DFT results

crystal & symmetry & case & method & result \\
\hline
trigonal Al$_{3}$AsSb$_{2}$ & P3m1 & - & PET-OMAD-S (machine-learned potential) & lowest optical phonon frequency at Γ (imaginary shown as negative) 33.45 1/cm \\
tetragonal ordered Sc$_{0.5}$Ga$_{0.5}$BN$_{2}$ & P$\bar{4}$2m & - & PBEsol & lowest optical phonon frequency at Γ (imaginary shown as negative) 206.2 1/cm; direction-averaged optical dielectric constant 7.024; n$_{∞}$ (orientational average) 2.650; refractive index difference n$_{e}$ − n$_{o}$ 0.275 \\
orthorhombic ordered Sn$_{0.5}$Ge$_{0.5}$O$_{2}$ & Cmmm & - & PBE & lowest optical phonon frequency at Γ (imaginary shown as negative) 35.59 1/cm \\
tetragonal GeHfO$_{4}$ & P$\bar{4}$m2 & - & PBE & lowest optical phonon frequency at Γ (imaginary shown as negative) 30.68 1/cm \\
trigonal Ag$_{2}$As$_{2}$Ce & P$\bar{3}$m1 & under biaxial strain of -1.5% in the (10$\bar{1}$0) plane & PBE & lowest optical phonon frequency at Γ (imaginary shown as negative) 69.90 1/cm \\
HfSSe & - & nanosheet, strained +1% along both in-plane axes & PBEsol & lowest optical phonon frequency at Γ (imaginary shown as negative) 107.3 1/cm \\
Rh3PrC2 & No. 191 & - & PET-OMat-S (machine-learned potential) & lowest optical phonon frequency at Γ (imaginary shown as negative) -61.31 1/cm \\
spinel Al$_{2}$CdO$_{4}$ & - & - & MACE-MPA-0 (machine-learned potential) & lowest optical phonon frequency at Γ (imaginary shown as negative) 135.4 1/cm \\
rhombohedral AlO$_{6}$Sc$_{3}$ & R3 & - & MACE-MPA-0 (machine-learned potential) & lowest optical phonon frequency at Γ (imaginary shown as negative) 202.7 1/cm \\
monoclinic Co$_{3}$Ni$_{3}$S$_{4}$Sn$_{4}$ & Cm & - & PET-OMat-S (machine-learned potential) & lowest optical phonon frequency at Γ (imaginary shown as negative) 62.57 1/cm \\
tetragonal CHfNTi & P4/mmm & - & PBE & lowest optical phonon frequency at Γ (imaginary shown as negative) 218.8 1/cm \\
trigonal Ag$_{2}$Au$_{3}$ & P$\bar{3}$m1 & - & SevenNet-0 (machine-learned potential) & lowest optical phonon frequency at Γ (imaginary shown as negative) 25.98 1/cm \\